Computed values

| formula | space group | functional | result | expt. |
|---|---|---|---|---|
| B2NSb | R3m, #160 | DFT (PBEsol) | ρ 5.512 g cm⁻³; average nearest-neighbor distance ⟨dNN⟩ 1.774 Å; unit-cell edge length a 3.194 Å; unit-cell parameter c 16.10 Å; avg. NN distance at the Sb site (4 neighbors) 2.183 Å | - |
| PZT 50/50 (Pb2ZrTiO6) | P4mm, #99 | DFT (PBE) | ρ 7.559 g cm⁻³; average nearest-neighbor distance ⟨dNN⟩ 2.047 Å; unit-cell edge length a 5.673 Å; d_min(Pb–any atom) 2.534 Å | - |
| ZrNi2Sb | P6_3/mmc, #194 | DFT (PBEsol) | ρ 8.838 g cm⁻³; average nearest-neighbor distance ⟨dNN⟩ 2.581 Å; unit-cell edge length a 4.185 Å; unit-cell parameter c 8.186 Å; avg. NN distance at the Zr site (14 neighbors) 2.930 Å | - |
| In2AsSb | P-4m2, #115 | DFT (PBEsol) | ρ 5.643 g cm⁻³; average nearest-neighbor distance ⟨dNN⟩ 2.702 Å; unit-cell edge length a 4.461 Å; unit-cell parameter c 6.305 Å; avg. NN distance at the In site (4 neighbors) 2.732 Å | - |
| Fe3Pd2 | P4/mmm, #123 | DFT (PBE) | ρ 9.389 g cm⁻³; average nearest-neighbor distance ⟨dNN⟩ 2.618 Å; unit-cell edge length a 2.739 Å; unit-cell parameter c 17.93 Å; avg. NN distance at the Pd site (12 neighbors) 2.702 Å | - |
| Pb3SnNb2O9 | P4/mmm | DFT (PBEsol) | ρ 8.893 g cm⁻³; average nearest-neighbor distance ⟨dNN⟩ 2.185 Å; unit-cell edge length a 4.048 Å; unit-cell parameter c 12.19 Å; avg. NN distance at the Nb site (6 neighbors) 2.023 Å | - |
| Ta5W3 | Im-3m | DFT (PBE) | ρ 17.48 g cm⁻³; average nearest-neighbor distance ⟨dNN⟩ 2.822 Å; unit-cell edge length a 6.516 Å; avg. NN distance at the Ta site (8 neighbors) 2.822 Å | - |
| Pb2HgSeTe2 | I4mm, #107 | DFT (r2SCAN) | ρ 8.345 g cm⁻³; average nearest-neighbor distance ⟨dNN⟩ 3.041 Å; unit-cell edge length a 4.389 Å; unit-cell parameter c 19.61 Å; avg. NN distance at the Hg site (6 neighbors) 3.170 Å | - |
| SrCaHfTiO6 | F-43m, #216 | DFT (PBE) | ρ 5.771 g cm⁻³; average nearest-neighbor distance ⟨dNN⟩ 2.145 Å; unit-cell edge length a 8.031 Å; avg. NN distance at the Ti site (6 neighbors) 1.959 Å | - |
| zincblende cadmium selenide | F-43m, #216 | DFT (PBEsol) | ρ 5.626 g cm⁻³; average nearest-neighbor distance ⟨dNN⟩ 2.637 Å; unit-cell edge length a 6.091 Å; avg. NN distance at the Se site (4 neighbors) 2.637 Å | density = 5.74 g/cm³ (zincblende, 300 K), a = 6.05 Å (cubic, 300 K) |
| Heusler Co2MnTi | Fm-3m, #225 | DFT (PBE) | ρ 7.364 g cm⁻³; average nearest-neighbor distance ⟨dNN⟩ 2.528 Å; unit-cell edge length a 5.839 Å; avg. NN distance at the Ti site (8 neighbors) 2.528 Å | - |
| La3AlB | Pm-3m, #221 | DFT (PBE) | ρ 5.093 g cm⁻³; average nearest-neighbor distance ⟨dNN⟩ 2.865 Å; unit-cell edge length a 5.292 Å; avg. NN distance at the La site (2 neighbors) 2.646 Å | - |
| Au3Ag3In2 | P-6m2, #187 | DFT (PBEsol) | ρ 13.30 g cm⁻³; average nearest-neighbor distance ⟨dNN⟩ 2.913 Å; unit-cell edge length a 5.904 Å; unit-cell parameter c 4.733 Å; avg. NN distance at the In site (12 neighbors) 2.937 Å | - |
| LiZnF3 | Pm-3m, #221 | DFT (PBE) | ρ 4.467 g cm⁻³; average nearest-neighbor distance ⟨dNN⟩ 1.969 Å; unit-cell edge length a 3.636 Å; avg. NN distance at the Zn site (12 neighbors) 2.571 Å | - |
| tistarite (titanium sesquioxide) | - | DFT (PBE) | ρ 4.538 g cm⁻³; average nearest-neighbor distance ⟨dNN⟩ 2.021 Å; unit-cell edge length a 5.100 Å; unit-cell parameter c 14.01 Å; avg. NN distance at the Ti site (6 neighbors) 2.049 Å | density = 4.578 g/cm³ (α-Al2O3 type, 300 K, X-ray density), a = 5.139, c = 13.659 Å (D5_1) |
| Y5AlN6 | P31m | DFT (PBEsol) | ρ 4.886 g cm⁻³; average nearest-neighbor distance ⟨dNN⟩ 2.123 Å; unit-cell edge length a 6.629 Å; unit-cell parameter c 4.962 Å; avg. NN distance at the Y site (4 neighbors) 2.289 Å | - |